First-principles data

Within LDA, thortveitite-type zinc pyrovanadate (at 6 GPa) is found to have a hole conductivity effective mass (directional harmonic mean) of 2.215 mₑ.

21R-silicon carbide (+0.8% biaxial strain in the (0001) plane) was studied in vdW-DF-C09, where its hole conductivity effective mass (directional harmonic mean) equals 0.620 mₑ. Measurements on unstrained SiC (phase not stated) find a hole mass of 1 m_e.

IrPtGe2 (Pmn21) (at 9 GPa) was studied in TPSS, where its near-Fermi-level density of states (DOS, window half-width ≈ 0.2 eV) equals 0.139 states/eV per atom.

Ba3Al2Si2 (Immm, #71) (+0.5% biaxial strain in the (001) plane) was studied in r²SCAN, where its near-Fermi-level density of states (DOS, window half-width ≈ 0.2 eV) equals 0.391 states/eV per atom, its total energy per atom referenced to zero strain equals 0.296 meV/atom and its half-trace of the in-plane stress tensor (compression negative) equals 0.398 GPa.

TaNbN2 (P3m1, #156) was studied in TPSS, where its near-Fermi-level density of states (DOS, window half-width ≈ 0.2 eV) equals 0.250 states/eV per atom and its mean carrier speed at the Fermi energy equals 3.374 10⁵ m/s.

Within PBEsol, Cd3Al2SnO8 (Cm, #8) is found to have an E_form of -1.9 eV per atom.

MgZnHf2O6 (R3) was studied in SevenNet-0 (machine-learned potential), where its mean atomic volume equals 12 Å³ per atom.

Within PBEsol, In4NAs3 (Amm2, #38) is found to have a near-Fermi-level density of states (DOS, window half-width ≈ 0.2 eV) of 0.175 states/eV per atom.

Within LDA, a two-dimensional (2D) nanosheet of tin monoxide is found to have an EA of 2.8 eV.

Si3C2Ge (Cm, #8) (-1.6% biaxial strain in the (001) plane) was studied in PBEsol (remark: doubtful), where its total energy per atom referenced to zero strain equals 6.039 meV/atom and its half-trace of the in-plane stress tensor (compression negative) equals -4.191 GPa.

K3SbTe4 (R3c, #161) was studied in PET-OMAD-S+D3(BJ) (machine-learned potential) (remark: doubtful), where its mean atomic volume equals 33 Å³ per atom.

Ag5InSbO6 (P312, #149) was studied in LDA, where its E_form equals -0.9 eV per atom.